We ran MACE-MPA-0 (machine-learned potential) on GaAlBP3 (space group P3m1) (+1.5% (0001) biaxial strain) and found that its E_strain is 4.237 meV per atom and its avg. in-plane stress (+ = tension) is 2.502 GPa.